At the PBEsol level, TaNbN2 [P-6] (remark: doubtful) shows a density of electronic states g(E) within roughly 0.4 eV on either side of the Fermi level of 0.130 states/eV per atom.

According to PBE, Al2TiHf3C2 [P-3m1] (P-3m1 ordered phase, 0% dissimilar pairs) (remark: doubtful: it includes the strain energy of another functional's geometry) has a heat of formation of -0.70 eV/atom.

According to PBE, VNb2Hf2C5 [R3m] (pressure: 1.5 GPa) has a density of electronic states g(E) within roughly 0.2 eV on either side of the Fermi level of 0.336 states/eV per atom.

According to HSE06@PBE, MoW3O12 [I4mm] (+1.5% biaxial strain parallel to (100)) has a calculated bandgap of 1.96 eV.

According to PBEsol, HfTiCN [R-3m] ([11-20] axis strained uniaxially by -2%) has a lattice constant a of 3.123 angstrom, a c-axis length of 30.59 angstrom, a mass per unit volume of 9.851 g/cm³, an avg. NN distance rNN of 2.169 angstrom, a minimum distance from C to its nearest neighbors of 2.166 angstrom and a maximum first-shell bond length around carbon of 2.229 angstrom.

According to r²SCAN, GeScSb3Te7 [P3m1] has a harmonic average of the effective mass of holes over crystal directions of 0.087 m₀.

At the PBEsol level, RbBi2 [Fd-3m] (remark: doubtful: the k-mesh, or the interpolation on it, may be too coarse) shows a density of electronic states g(E) within roughly 0.2 eV on either side of the Fermi level of 0.661 states/eV per atom.

According to PBEsol+D3(BJ), SrCa2P2O8 [R-3m] (+3.6% axial strain along [0001] at fixed cross-section) has a calculated min. direct gap of 5.262 eV.

According to PBE, Pb3ZrTi2O9 [P4mm] has an incompressibility of 59 GPa.

According to r²SCAN, Pt3CoFe4 [I4/mmm] (-1.2% biaxial strain parallel to (001)) has a density of electronic states g(E) within roughly 0.2 eV on either side of the Fermi level of 0.808 states/eV per atom, a near-EF spin polarization of -59.95 % and a maximum local spin moment of 3.127 μ_B.

At the PBEsol level, Eu3O2S [P-3m1] shows a lattice constant a of 3.668 angstrom, a c-axis length of 9.102 angstrom, a mass per unit volume of 8.141 g/cm³ and an avg. NN distance rNN of 2.568 angstrom.

According to PBE, AlCNi3 [Pm-3m] has a heat of formation of -0.20 eV/atom.

According to PBE, cubic perovskite strontium stannate ([001] axis strained uniaxially by -2%) (remark: doubtful) has a static dielectric constant ε0 of 90.8. In the lab, unstrained SrSnO3 (Pnma) shows a static permittivity of 12 (ceramic).

According to revPBE, ReWO6 [P4/mmm] (at the lattice parameters of WMoO6) has a density of electronic states g(E) within roughly 0.2 eV on either side of the Fermi level of 0.172 states/eV per atom.

At the r2SCAN+SOC level, a 2D slab of titanium disulfide (TiS2) (at the lattice parameters of TiSe2) shows an electron affinity (EA) of 5.74 eV.

According to LDA, NaBiTi2O6 [R3] (remark: doubtful: it includes the strain energy of another functional's geometry) has a ΔE relative to P4/mmm of -45.27 meV per atom.